Computed values

Within r²SCAN+rVV10, YSc3O6 (space group P21/m) is found to have a ΔHf of -3.89 eV atom⁻¹. O8SnZr3 (space group #2) was studied in r2SCAN meta-GGA, where its ΔHf equals -3.23 eV atom⁻¹. AgCuHgSiS4 (space group I-4) (temperature: 300) was studied in HSE06 hybrid DFT, where its lattice thermal cond. κ_latt ∥ c (T = 300 K, HSE06, Boltzmann eq.) equals 0.81 W/(m·K). CdCu2Se2SiTe2 (space group #42) was studied in r²SCAN+rVV10, where its mass density equals 5.70 g/cm^3, its decomposition energy (negative if stable) equals 31 meV/atom and its cohesion energy equals 3.40 eV atom⁻¹. Within HSE06 hybrid DFT, LaN2 (space group #15) is found to have a mass density of 6.36 g/cm^3 and a decomposition energy (negative if stable) of 108 meV/atom. Y2SnTe4 (space group C2/m) was studied in r²SCAN+rVV10, where its net magnetization equals 0.00 μB per atom. Within isotropic Eliashberg theory in r²SCAN, Ga3LaSr (space group #63) is found to have a superconducting Tc within the isotropic approximation to Eliashberg theory of 1.0 K. Within r2SCAN meta-GGA, Ga6LaRh (space group #123) is found to have a ΔHf of -0.60 eV atom⁻¹.